First-principles data

DFT (r2SCAN) predicts that cleavage fracture on a (111) plane decorated with Hf_Co substitutional defects in cobalt disilicide (CoSi2) (space group Fm-3m, No. 225) (C1 fluorite type, Hf density 2.05 nm⁻² (1/4 planar primitive cells), cell kept neutral, split between atomic planes 1.53 Å apart, Si as the outermost layer on each side) (remark: not checked against measurements) has a change in the relaxed work of separation per Hf atom (its segregation energy from the crystal to the new surface, negative if it embrittles) of -1.77 eV, a relative change in the relaxed work of separation (from the pure crystal's) of -17.3 % and a relaxed work of separation (both faces together) of 2.78 J/m².